Simulation summary

We ran r²SCAN+rVV10 on the reaction Hf(MeCp)2Me(OMe) → Hf(MeCp)2(OMe)* + Me* (Hf(MeCp)2Me(OMe) = methoxo(methyl)bis(methylcyclopentadienyl)hafnium) at a full inhibitor layer of pyridine (bound by pyridine → C5H4N* + ½ H2; 4.7 per nm²), less one molecule per cell, on bare W(110) surface (1.48 nm² cell) and found that its transition-state Hf–C distance (reacting atoms) is 3.01 Å and its transition-state C–W distance (reacting atoms) is 2.49 Å.
When the prereaction complex for the ligand exchange MoOCl3(g) + AlH(CH3)2(g) → MoH(O)Cl2(g) + Al(CH3)2Cl(g) (doublet) is calculated with ωB97M-V//ωB97X-D3(BJ) (remark: not checked against measurements), the enthalpy relative to the separated reactants at 298 K is -128.2 kJ/mol.